Br<sub>4</sub>Fr<sub>3</sub>K [Cmmm], under uniaxial strain of +1.5% in the [010] direction; PBEsol; mean atomic volume 46.5 Å^3/atom
Ga<sub>2</sub>PbPt<sub>2</sub> [P6<sub>3</sub>/mmc], lattice fixed to that of Pt<sub>2</sub>PbSi<sub>2</sub>; LDA; density of states N(E) averaged over approximately E<sub>F</sub> ± 0.2 eV 0.342 states/eV per atom
Mn3Fe9NiPt2 [Cm]; HSE06 (remark: doubtful: it includes the strain energy of another functional's geometry); formation energy per atom 0.19 eV/atom
C<sub>10</sub>H<sub>6</sub>F<sub>6</sub>N<sub>2</sub>O<sub>2</sub> [P-1], at 6 GPa; LDA; electron band mass 1.64 m_e
F<sub>9</sub>FeTi<sub>2</sub> [P-3m1]; PBEsol+SOC; magnetic moment per atom 0.25 μB per atom
NiRu<sub>5</sub>W<sub>2</sub> [Amm2], (001)-plane biaxial strain: -2%; PBEsol; mean atomic volume 13.2 Å^3/atom
K<sub>2</sub>Te<sub>5</sub> [C2/m]; MS1 (remark: doubtful: the gap is so narrow that the bands may be inverted); m<sub>h</sub>* (harmonic average over directions) 0.362 m_e
MgMnSe<sub>2</sub> [P4/mmm], at 5 GPa; PBEsol+DMFT (remark: not the ground state); largest screened d-shell local moment in the paramagnetic phase 4.391 μ_B; instantaneous d-shell moment (maximum over sites) 4.443 μ_B